| compound | system | method | remark | thermodynamic transition level ε(+2/+1) relative to the valence band maximum of amorphous InGaZnO₄ [eV] | thermodynamic transition level ε(+1/0) relative to the valence band maximum of amorphous InGaZnO₄ [eV] |
|---|---|---|---|---|---|
| O vacancy with added N near the amorphous SiO₂/amorphous InGaZnO₄ interface (model 2) | 0.5 Å into the amorphous SiO2 from interface 2 | HISS | one site in one model; a metastable level in HSE06; the same calculation in HSE06 missed its lab check | 2.52 | 2.10 |